We ran harmonic transition-state theory on rev-vdW-DF2 on the reaction HCHO* → CH2* + O* on Mo(110) precovered with 2.3 (EtCp) per nm² (1.75 nm² cell) (remark: this method missed its lab check on clean surfaces' barriers; any barrier to entering the layer is left out) and found that its log10 of the unblocked reaction probability per gas-surface encounter at 300 °C (no blocking by the layer) is 0.0.
We ran harmonic transition-state theory on RPBE//rev-vdW-DF2 on the reaction Ru(chd)(CO)3* → Ru(cyclo[CH2CHCHCHCHCH])(CO)3* + H* on Ru(10-15) precovered with 5.9 O per nm² (1.69 nm² cell, chd: 1,3-cyclohexadiene) (remark: the layer rearranges into a higher form than its reference, and a lower one may exist; the search may have missed a lower arrangement of the layer; may be too fast, as any rise to the separated fragments isn't counted) and found that its log10 of the unblocked reaction probability per gas-surface encounter at 300 °C (no blocking by the layer) is -20.5.
When the reaction Rh(cod)(Cp)* → Rh(cod)* + (Cp)* on Rh(111) precovered with 7.6 O per nm² (1.57 nm² cell, cod: 1,5-cyclooctadiene) is calculated with harmonic transition-state theory on rev-vdW-DF2 (remark: this method missed its lab check on clean surfaces' barriers; the layer has a lower arrangement that the search missed; the search may have missed a lower arrangement of the layer; the path may rise further; any barrier to entering the layer is left out; only an estimate, as no saddle converged; may be too fast, as any rise to the separated fragments isn't counted), the log10 of the unblocked reaction probability per gas-surface encounter at 300 °C (no blocking by the layer) is -1.4.
We ran harmonic transition-state theory on optB88-vdW//rev-vdW-DF2 on the loss of one H atom from adsorbed IrH(PF₃)₄ to the Ir(111) surface, leaving Ir(PF₃)₄* and H*, at an oxygen precoverage of 5.0 atoms per nm² (A = 1.61 nm²) (remark: the same calculation in rev-vdW-DF2 missed its lab check on clean surfaces' barriers; any barrier to entering the layer is left out; the saddle is mainly another motion than the bond's breaking) and found that its log10 of the unblocked reaction probability per gas-surface encounter at 300 °C (no blocking by the layer) is -2.8.